Within rev-vdW-DF2//r²SCAN+rVV10, the reaction Hf-O-H* + SiH3(NiPr2) → Hf-O-SiH3* + HNiPr2 (next cycle's ligand exchange; following O-H* + HfCl4 → O-HfCl3* + HCl and then O-HfCl3* + H2O → O-HfCl2(OH)* + HCl and then O-HfCl2(OH)* + H2O → O-HfCl(OH)2* + HCl and then O-HfCl(OH)2* + H2O → O-Hf(OH)3* + HCl; the grafted Hf is bonded to one O and one OH of the surface) on α-cristobalite SiO$_2$(101) surface with a single-silanol density of 4.9 nm⁻² (periodic surface cell, 1.63 nm²) (remark: r2SCAN+rVV10 missed its lab check on barriers) is found to have an activation energy with respect to the adsorbed reactant of 0.35 eV, an apparent activation energy (TS relative to the separated reactants) of -0.42 eV, a barrier for the back reaction of the adsorbed products of 0.97 eV and an effective energy barrier including the desorption step (largest climb from any state to any later state) of 0.69 eV. Within HSE06-D3(BJ)//r²SCAN+rVV10 with a ωB97M-V cluster correction, the etch step (*Si)2(*SiCl)Si• + SF6(g) → (*Si)2(*SiCl)SiF + SF5(g) (the dangling bond taking F from SF6) on chlorine-passivated Si(100)-2×1 surface with one chlorine atom on each dimer atom (supercell cross-section 1.18 nm²) (remark: r2SCAN+rVV10 missed its lab check on barriers; semilocal DFT tends to lower or remove radicals' barriers) is found to have a reaction barrier measured from the adsorbed initial state of 0.76 eV, an E(TS) − E(separated reactants) of 0.55 eV, a transition-state energy relative to the adsorbed products of 2.16 eV and an overall E$_a$ (max. rise from any state to a later one, incl. desorption) of 0.76 eV. Within HSE06-D3(BJ)//r²SCAN+rVV10 with a ωB97M-V cluster correction, the etch step (*Ge)(*GeH)(*Si)Si(OH) + HCl(g) → (*Ge)(*GeH)(*Si)SiCl + H2O(g) (HCl replacing OH) on Si$_{0.5}$Ge$_{0.5}$(100) fully covered by OH–Si–Ge–H dimers, with the adsorbates on alternating sides of the row (Si site with initial bond lengths Si–O 1.66 Å, Si–Si 2.36 Å, Si–Ge 2.40 and 2.47 Å, cleavage of the 1.66 Å bond, 1.22 nm² surface cell) (remark: r2SCAN+rVV10 missed its lab check on barriers; one random arrangement of the alloy) is found to have a reaction barrier measured from the adsorbed initial state of 0.82 eV, an E(TS) − E(separated reactants) of 0.40 eV and a transition-state energy relative to the adsorbed products of 1.04 eV. The reaction MoOF3* + H2 → MoHF3(OH)* on amorphous Si$_3$N$_4$ at coverages of 4.3 NH$_2$/nm² and 4.3 NH/nm² after conversion of one N-H* site to N-MoOF$_3$* by MoOF$_4$ with release of HF (simulation cell cross-section 1.16 nm²) was studied in optB88-vdW//r²SCAN+rVV10 (remark: not checked against measurements; its edge-sharing tetrahedra may be unusually reactive; one patch of a glass that a learned potential made; the slab has a lower form), where its energy barrier with respect to the adsorbed state equals 2.32 eV, its apparent barrier (transition state vs. separated reactants) equals 2.22 eV and its E(adsorbed products) − E(separated reactants) equals 1.31 eV. The reaction Hf(NMe2)4 → Hf(NMe2)3* + NMe2* (Hf(NMe2)4 = tetrakis(dimethylamido)hafnium) on W(110) (clean surface) (simulation cell cross-section 1.13 nm²) was studied in r²SCAN+rVV10 (remark: this method missed its lab check on barriers; a higher saddle may lie on the way), where its energy barrier with respect to the adsorbed state equals 0.43 eV and its apparent barrier (transition state vs. separated reactants) equals -3.58 eV. Within RPBE//r²SCAN+rVV10, the etch step CH3F(g) → CH3 (on 3 Mo) + F (on 3 Mo) (CH3F breaking its C-F bond) on clean Mo(110) slab (1.12 nm^2 surface supercell) (remark: not checked against measurements; its electronic state is in doubt) is found to have a reaction barrier with respect to the adsorbed reactant of 1.01 eV and an overall activation barrier (maximum energy increase from any state to a subsequent one) of 1.11 eV. Within r²SCAN+rVV10, the reaction Mo(C6H6)2 → C12H11Mo* + H* (by C-H scission, on the surface's metal atoms) at a full inhibitor layer of acetylacetone (enol) (bound by Hacac → C5H7O2* + ½ H2; 3.4 per nm²), less one molecule per cell, on bare TiN(100) (1.78 nm² cell) (remark: not checked against measurements; from a constrained structure, not a true saddle; its electronic state is in doubt) is found to have an energy barrier with respect to the adsorbed state of 3.03 eV. The reaction RuCp2 → Ru(C5H5)* + C5H5* (RuCp2 = bis(cyclopentadienyl)ruthenium) on a-HfO$_2$ slab with 6.7 surface OH per nm² (simulation cell cross-section 1.19 nm²) was studied in rev-vdW-DF2//r²SCAN+rVV10 (remark: r2SCAN+rVV10 missed its lab check on barriers; a higher saddle may lie on the way; a lower path may exist; crowded by its periodic images; one patch of a glass that a learned potential made; the saddle covers only part of the step; the saddle may be that of another motion), where its energy barrier with respect to the adsorbed state equals 2.81 eV and its apparent barrier (transition state vs. separated reactants) equals 1.92 eV. The reaction O-H* + O-AlMe(OiPr)* → (O)2Al(OiPr)* + CH4 (later ligand exchange; following O-H* + AlMe2(OiPr) → O-AlMe(OiPr)* + CH4; the grafted Al is bonded to one O and one OH of the surface) on hydroxylated α-Al2O3(0001), with 15.3 bridging OH per nm² (1.37 nm² cell) was studied in HSE06-D3(BJ)//r²SCAN+rVV10 (remark: r2SCAN+rVV10 missed its lab check on barriers), where its activation energy equals 1.05 eV and its barrier for the back reaction of the adsorbed products equals 1.76 eV. Within ωB97M-V//r²SCAN+rVV10, the ligand transfer F* + Al(CH3)3 → CH3* + AlF(CH3)2, which hands CH3 to a top Al atom (originally bonded to 6 F) on α-AlF3(01-12) at its sixfold site (1.92 nm² cell) (remark: r2SCAN+rVV10 missed its lab check on barriers; a higher saddle may lie on the way; a lower path may exist; much of the barrier may be the way back from a partly reacted state; the saddle may be that of another motion) is found to have a reaction barrier with respect to the adsorbed reactant of 1.65 eV, an energy of the transition state relative to the isolated reactants of -0.21 eV, an E$_{TS}$ − E$_{products}$(ads) of 1.80 eV and an overall activation barrier including product desorption (maximum energy increase from any state to a subsequent one) of 1.95 eV.